Task: estimate the r2SCAN+U result for MnGeF6 [Fm-3m].
Answer: formation energy from the elements -2.80 eV atom⁻¹

Task: estimate the r2SCAN meta-GGA result for the titanium ruthenium silicide TiRu6Si5 [Cmmm].
Answer: Ti 3d partial density of states at the Fermi level per eV per Ti atom 0.19, Ru 4d partial density of states at the Fermi level per eV per Ru atom 0.072 and Si 3p partial density of states at the Fermi level per eV per Si atom 0.038

Q: What does r2SCAN meta-GGA give for Ag5GaAl6 [C2/m] (remark: metallic, and in good metals electrons carry most of the heat)?
A: The bulk/shear modulus ratio is 2.80, the v_l is 4.69 km s⁻¹, the speed of sound (transverse waves) is 2.31 km s⁻¹, the average acoustic velocity is 2.59 km s⁻¹, the Debye temperature T_D is 303 K and the amorphous limit of the lattice thermal conductivity is 0.80 W/(m·K).

Task: estimate the r2SCAN+rVV10 result for As10Te3 [R-3m].
Answer: DOS(E_F) 0.090 per eV per atom

Q: What does r2SCAN meta-GGA give for the hafnium nickel arsenide Hf6NiAs2 [P-62m]?
A: The DOS(E_F) is 0.58 per eV per atom.

Task: estimate the r2SCAN meta-GGA result for intermetallic Pd2In [Pnma].
Answer: imaginary part of the interband dielectric function at 3 eV 8.3 and imaginary part of the interband dielectric function at 5 eV 6.0

Q: What does GW (G0W0@r2SCAN) give for ordered In0.25Al0.75As [P-43m]?
A: The calculated direct band gap is 2.45 eV, the renormalisation factor Z at the valence-band maximum is 0.78, the QP weight at the CBM is 0.80, the calculated electronic band gap E_g with SOC included is 2.35 eV and the calculated direct band gap with SOC is 2.35 eV.

Q: What does r2SCAN meta-GGA give for intermetallic Fr2NaAu2 [C2/c]?
A: The 5d-projected electron count per Au site in the occupied bands is 9.9 and the Au 5d-band center vs. E_F (occupied states) is -4.01 eV.

Task: estimate the r2SCAN+rVV10 result for SrLa4Te5 [I4/mmm].
Answer: unscreened intraband plasma energy 4.13 eV, lowest unscreened intraband plasma energy over electric-field directions 3.25 eV, lowest-energy plasmon 10.29 eV, solar absorptance α_s (opaque) 58 %, visible light transmission (VLT) through a 10 nm film 77 % and spectral width of the hyperbolic regime 0.00 eV

Task: estimate the r2SCAN+rVV10 result for C18H16O4 [P-1].
Answer: average QTAIM atomic volume of C 9.4 Å3, average QTAIM atomic volume of H 6.5 Å3 and average QTAIM atomic volume of O 15.9 Å3

Task: estimate the r2SCAN+rVV10 result for C8H20N6S2 [Cc].
Answer: formation energy from the elements -0.17 eV atom⁻¹

Task: estimate the r2SCAN+U result for Li2BaMnV2O8 [P-3].
Answer: modulus of rigidity 43.6 GPa, elastic modulus (E) 112 GPa, ν 0.28, density 4.15 g/cc, bulk modulus −V(∂P/∂V) 83.6 GPa and Ranganathan–Ostoja-Starzewski anisotropy index 0.09

Q: What does r2SCAN meta-GGA give for the strontium rhodium iridium germanide Sr2RhIr3Ge4 [P-4m2]?
A: The mean atomic volume is 18.8 Å3/atom.

Q: What does r2SCAN+rVV10 give for La6As5Te [C2/m]?
A: The stiffness coefficient c11 is 123 GPa, the stiffness coefficient c12 is 36.7 GPa, the stiffness coefficient c13 is 50.9 GPa, the stiffness coefficient c22 is 124 GPa, the stiffness coefficient c23 is 50.8 GPa and the stiffness coefficient c33 is 110 GPa.

Q: What does r2SCAN meta-GGA give for intermetallic PdAu2 [I4/mmm]?
A: The DOS(E_F) is 0.37 per eV per atom.

Q: What does r2SCAN meta-GGA give for intermetallic Ni9RhPt2 [P4/mmm]?
A: The logarithmic derivative of the magnetic moment with respect to volume is 0.64 and the bulk modulus −V(∂P/∂V) is 225 GPa.

Task: estimate the r2SCAN meta-GGA result for α-iron disilicide.
Answer: R(450 nm) 43 %, R(550 nm) 45 %, R(633 nm) 44 % and R(650 nm) 44 %

Task: estimate the r2SCAN meta-GGA result for intermetallic NbPd6Ag5 [Cmmm].
Answer: mean atomic volume 16.0 Å3/atom

Task: estimate the r2SCAN meta-GGA result for intermetallic Hf4Ir3Cu [I4/mmm].
Answer: modulus of rigidity 47.2 GPa, elastic modulus (E) 130 GPa, ν 0.37, density 16.1 g/cc, bulk modulus −V(∂P/∂V) 166 GPa and Ranganathan–Ostoja-Starzewski anisotropy index 1.2

Q: What does r2SCAN meta-GGA give for intermetallic LaMgPd4 [F-43m]?
A: The unscreened intraband plasma energy is 3.82 eV, the lowest-energy plasmon is 9.07 eV, the solar absorptance α_s (opaque) is 42 %, the visible light transmission (VLT) through a 10 nm film is 23 % and the average interband contribution to Im(ε) in the 800–2500 nm range is 37.

Task: estimate the r2SCAN meta-GGA result for the europium rhodium boride Eu2Rh5B4 [Fmmm].
Answer: μ_0M_s 1.01 T and Fermi-level spin polarization 72 %

Q: What does r2SCAN+rVV10 give for AgSbP2S6 [P-1]?
A: The average electron effective mass is 0.50 m₀.

Q: What does HSE06 hybrid DFT give for the yttrium manganese sulfide YMn4S8 [R-3m]?
A: The calculated single-spin-channel band gap is 1.68 eV.

Q: What does r2SCAN+rVV10 give for GeCl2·2H2O [P2_1/c]?
A: The formation energy from the elements is -1.05 eV atom⁻¹.